Computed values

Calculations on KPt2Se3 (R-3m) with HSE06 + spin-orbit coupling yield a relaxation-time-normalized electrical conductivity of the undoped crystal parallel to the a axis at 900 K of 0.0022 ×10¹⁸ per Ω m s and an intrinsic c-axis conductivity per unit relaxation time (σ_c/τ) at T = 900 K of 0.0012 ×10¹⁸ per Ω m s. With r²SCAN, we obtain for AuScS2 (R3m) (remark: has imaginary modes) a high-frequency dielectric constant of 9.89, a refraction index of 3.14, an optical birefringence of 0.368, a sub-bandgap reflectance of 0.268, an electronic part of the polarisability (α_el) of 14.7 Å³ per formula unit and a maximum polar-mode LO frequency ω_LO of 412 1/cm.